Calculated properties

[DFT-r2SCAN] amorphous In-Ga-Zn oxide (In:Ga:Zn = 2:3:1), O atom (bonded to 2 In and 2 Ga; 3.27 Å from the defect) at an O vacancy (charge 0; the missing O was bonded to 2 In and 2 Ga; nearest metals Ga at 1.6 Å, In at 1.8 Å, In at 2.5 Å, Ga at 2.8 Å and Zn at 2.9 Å) (remark: not checked against measurements; a learned potential made the glass; with the core hole its sign may differ): O 1s binding energy shift in the initial-state approximation, relative to the O mean in the pristine film = 0.39 eV, initial-state ΔBE(O 1s) vs. the same atom without the defect = 0.28 eV